1. C24H18CuN2O8 in P-1: r²SCAN+rVV10 ⟨V_Bader⟩(N) 11.9 Å³, ⟨V_Bader⟩(H) 5.3 Å³, ⟨V_Bader⟩(Cu) 9.8 Å³, ⟨V_Bader⟩(C) 9.9 Å³, ⟨V_Bader⟩(O) 16.0 Å³